{"formula": "sphalerite-type GaN with Sb occupying 8.33% of the cation sublattice", "case": "stress-free, one quasi-random Ga44Sb4N48 cell", "xc": "DFT (LDA)", "remark": "not checked against measurements", "lattice constant a [Å]": 4.512}
{"formula": "polar orthorhombic (Pca21) HfO2 with Al on 6.25% of the cation sites and compensating vacancies on 1.56% of the O sites", "case": "(001) film at +2% biaxial strain, one quasi-random Hf30Al2O63 cell", "xc": "r2SCAN+rVV10", "remark": "not checked against measurements", "lattice constant a [Å]": 5.327, "lattice constant b [Å]": 5.098, "lattice constant c [Å]": 4.979}
{"formula": "rutile TiO2 with 3 Ge for Ti in 8 formula units", "case": "one quasi-random cell, stress-free, space group C2/m, the ideal rutile cell's axes a ≤ b", "xc": "DFT (LDA)", "remark": "not checked against measurements", "lattice constant a [Å]": 4.489, "lattice constant b [Å]": 4.489, "lattice constant c [Å]": 2.910, "volume per formula unit [Å³]": 29.33, "largest deviation of a cell angle from 90° [degrees]": 0.2}
{"formula": "ZrO2 (Pca2₁)", "case": "(001) film at +2% biaxial strain", "xc": "DFT-r2SCAN", "remark": "not checked against measurements", "lattice constant a [Å]": 5.392, "lattice constant b [Å]": 5.173, "lattice constant c [Å]": 5.043}
{"formula": "TiN", "sg": "Fm-3m, No. 225", "xc": "DFT-r2SCAN", "lattice constant a [Å]": 4.239, "experiment": "a = 4.23 Å"}
{"formula": "12-formula-unit anatase TiO2 cell containing 1 Sr_Ti and 1 oxygen vacancy (V_O)", "case": "lowest arrangement found, stress-free, space group P1, the ideal anatase cell's axes a ≤ b", "xc": "DFT (LDA)", "remark": "not checked against measurements; the anatase cell is partly reconstructed", "lattice constant a [Å]": 3.460, "lattice constant b [Å]": 3.677, "lattice constant c [Å]": 10.724, "volume per formula unit [Å³]": 34.05, "largest deviation of a cell angle from 90° [degrees]": 3.4}
{"formula": "anatase TiO2 with 3 Ti replaced by Te in a supercell of 8 formula units", "case": "one quasi-random cell, stress-free, space group P1, the ideal anatase cell's axes a ≤ b", "xc": "DFT (LDA)", "remark": "not checked against measurements; the anatase cell is partly reconstructed", "lattice constant a [Å]": 3.578, "lattice constant b [Å]": 3.756, "lattice constant c [Å]": 11.010, "volume per formula unit [Å³]": 36.39, "largest deviation of a cell angle from 90° [degrees]": 10.0}
{"formula": "wurtzite Al0.67Sc0.33N with hafnium substituted on 6.25% of cation sites and a compensating cation-vacancy concentration of 2.08% of cation sites", "case": "stress-free, one quasi-random Al28Sc16Hf3N48 cell", "xc": "r2SCAN+rVV10", "remark": "not checked against measurements", "lattice constant a [Å]": 3.310, "lattice constant c [Å]": 4.947}